DFT results

compound & space group & theory & result \\
\hline
Sn5CoLa & P4/mmm & r²SCAN & modulus of rigidity (G) 31.0 GPa; elastic modulus (E) 79.9 GPa; Poisson's ratio (μ) 0.29; mass per unit volume 7.75 g/cm³; K 63.1 GPa; universal elastic anisotropy (AU) 0.40 \\
RhBa4SbO8 & Cmmm & r²SCAN & K0 113 GPa \\
CaLi4N2 & I4_1/amd & r²SCAN & energy above hull (E_hull) 0.0 meV/atom; cohesive energy (E_coh) 3.15 eV atom⁻¹; mass per unit volume 1.78 g/cm³ \\
CrFr2Br4 & I4/mmm & r2SCAN+U+rVV10 & L* value 32; CIELAB a* -2; b* -5; chroma in the CIE L*a*b* colour space 5 \\